First-principles data

the RPA on a second structure type (on r2SCAN's orbitals) gives chalcopyrite MgSnAs₂ a RPA total energy of the α-NaFeO₂-type polymorph relative to this structure of 178 meV/atom and a magnitude of the RPA total-energy difference relative to the α-NaFeO₂-type phase of 178 meV/atom.